- Cu₂ZnSiTe₂S₂ (space group C2): Boltzmann equation in r2SCAN proportion of κ_L due to wave-like phonon tunnelling at room temperature (Boltzmann equation, r2SCAN) 1.34 %, κ_ph anisotropy ratio (max/min, 300 K, r2SCAN-BTE) 1.06, lattice thermal conductivity along the least conductive direction at room temperature (BTE, r2SCAN) 5.74 W/m·K, mean relative phonon linewidth at room temperature (BTE, r2SCAN) 2.43 %, orientation-averaged phonon thermal conductivity at room temperature from r²SCAN Boltzmann transport calculations 5.89 W/m·K
- Ag₂CrO₄ (space group Pnma): r2SCAN+rVV10 mass density 5.88 g cm⁻³, energy above the convex hull of competing phases 9 meV/atom, cohesive energy 4.26 eV per atom; vs measured: density 5.6 g/cm³
- (0 1 3) V₅GaC₂ surface (space group Immm): r2SCAN+rVV10 surface energy γ 2.94 J/m²
- TaW7 (space group P4/mmm): the bands' velocities (r2SCAN, with PBEsol's spin-orbit correction) unscreened plasma frequency (r2SCAN, spin-orbit corrected where applicable) 5.84 eV
- CaMgAl (space group Cmcm): r2SCAN avg. imaginary dielectric constant from band-to-band transitions (800–2500 nm) 42.5, mean absorption cross section per unit volume of a small sphere in water at wavelengths from 700 to 1350 nm 3.9 μm² per μm³, mean absorption cross section per unit volume of a small sphere in water at wavelengths from 400 to 700 nm 21.0 μm² per μm³
- Sr2Ni3Ge5 (space group Ibam), (101) surface, no spin: r2SCAN electron work function 3.54 eV
- Y₅Co₁₉P₁₂ (space group P6̄2m): r2SCAN, for the best-conducting or the mean polarisation (remark: above a zero of ε1 at 0.42 eV that is too damped to count) energy of the lowest-lying plasmon mode for the most conducting or the mean polarization 20.15 eV
- Hf₅O₂N₅ (space group C2/m): r2SCAN with the coupling to phonons γ (r2SCAN) 2.97 mJ/(mol K²)
- hexagonal YGaO₃ (space group P6₃cm): r2SCAN+rVV10 atomic volume 12.2 Å³ per atom
- ZnGeAsP (space group I2₁2₁2₁): r2SCAN, from the elastic constants polycrystalline P-wave velocity V_P 5.46 km s⁻¹, shear-wave speed in the polycrystal 3.21 km s⁻¹, elastic Debye temperature 380 K
- ZrGe₇O₁₆ (space group Immm): HSE06 atomic volume 9.7 Å³ per atom
- CaTi(BO₃)₂ (space group R3̄): r2SCAN atomic volume 10.4 Å³ per atom